Calculated properties

HSE06 on r²SCAN geometries run on amorphous oxide with a metal composition of In:Ga:Zn = 1:3:2, O atom (bonded to 2 Ga and 1 Zn; 2.63 Å from the defect) at an O vacancy with one H 2.1 Å away (charge -1; as H on metal; the missing O was bonded to 1 In, 1 Ga and 1 Zn; the metals nearest to the vacant site are Zn at 1.5 Å, Ga at 1.6 Å, In at 2.4 Å, Ga at 3.1 Å and Zn at 3.3 Å) (remark: such values missed their lab check; a learned potential made the glass; the structure isn't a minimum in HSE06; metals trap two of the electrons, and in HSE06 such forms are almost never as stable as charge +1) finished: ¹⁷O quadrupolar coupling constant C_Q = 4.22 MHz
HSE06 run on beta-Ga2O3 (C2/m), C on O's site next to Li on Ga's site, charge +1, spin 1/2, on the Ga site with 6 O at a mean 2.00 Å and the O site with 4 Ga at a mean 2.01 Å, about Cs symmetry, nucleus: Ga with 5 O at 1.91 to 2.00 Å, 3.41 Å from the atom with the most spin, mean of 2 alike (remark: this charge is never the stable one; the isotropic part lacks core polarization) finished: ⁶⁹Ga principal hyperfine coupling constant (smallest in magnitude) = 19.3 MHz, middle principal value of A(⁶⁹Ga) by magnitude = 19.5 MHz, largest-magnitude principal value of the ⁶⁹Ga hyperfine tensor = 24.0 MHz
RPBE//rev-vdW-DF2 run on reaction Co(tmeda)(C2H4)Cl* → Co(tmeda)Cl* + C2H4* on Co(0001), tmeda: tetramethylethylenediamine (remark: a bond is so stretched that an adsorbate may be little more than its pieces; only an estimate, as no saddle converged; the top lies below the separated reactants or products) finished: barrier height from the adsorbed reactant to the transition state = -0.10 eV
r²SCAN+rVV10//rev-vdW-DF2 run on SiH2Cl2* → SiHCl2* + H* step on Si-terminated NbSi2(10-12) at a CH3O precoverage of 7.8 nm⁻², slab cell with a surface area of 1.53 nm² (remark: the same calculation in rev-vdW-DF2 missed its lab check on clean surfaces' barriers; the surface itself rearranges; an adsorbed state may be short-lived; it may split as it lands; the saddle has no imaginary mode on a rigid slab; the layer rearranges into a higher form than its reference, and a lower one may exist) finished: barrier height from the adsorbed reactant to the transition state = 1.50 eV
harmonic transition-state theory on r²SCAN+rVV10//rev-vdW-DF2 run on elementary step H2* → 2 H* on the Al/Rh-terminated (110) surface of RhAl bearing 6.9 preadsorbed Cl per nm², slab cell with a surface area of 1.01 nm² (remark: the same calculation in rev-vdW-DF2 missed its lab check on clean surfaces' barriers; any barrier to entering the layer is left out) finished: log10(sr) at 300 °C, with sr the reactive sticking coefficient without blocking by the layer = 0.0
r²SCAN molecular dynamics run on Mo(110)-(2×1)-O, 0.5 ML O in threefold hollow sites, one impact of a neutral 35 eV Ar atom, normally incident, aim offset 0.1 Å from the highest Mo atom, line passing O (1.1 Å above the top) at 1.77 Å and O (1.1 Å above the top) at 1.78 Å, slab 0 K, depth origin at the host's highest atom, increasing downward, negative above (remark: one trajectory, not a mean) finished: projectile nearest-neighbour distance after 33.9 fs = 2.18 Å, projectile nearest-neighbour distance after 43.3 fs = 2.68 Å, projectile nearest-neighbour distance after 52.4 fs = 2.91 Å, projectile nearest-neighbour distance after 61.5 fs = 2.96 Å, projectile nearest-neighbour distance after 79.6 fs = 3.24 Å, projectile nearest-neighbour distance after 88.6 fs = 3.53 Å
r2SCAN run on boron phosphide (BP) (F-43m, #216), P on B's site at the B core of the 30° Shockley partial, Burgers vector 1/6⟨112⟩, line along ⟨110⟩, glide plane (111), core structure: glide set, with its core atoms paired along the line, one defect per 12.8 Å of line finished: dNN(P) at the dislocation core, q = +2 = 2.04 Å, Löwdin charge on P at the dislocation core in charge state +2 = 0.43 e, distance of the lowest-energy site from the dislocation core centre, charge state +2 = 0.6 Å, excess Voronoi volume, in the undecorated dislocation core, of the lowest-energy site for defect charge +2 = -3.9 %
r²SCAN+rVV10 run on tetragonal (P42/nmc) Hf0.5Zr0.5O2 with Ba on 3.12% of the cation sites and Ta on 6.25% of the cation sites, stress-free, one quasi-random Zr15Hf14Ta2BaO64 cell (remark: the tetragonal cell is distorted, and is tetragonal only on average) finished: cell volume divided by the number of cation sites = 34.17 Å^3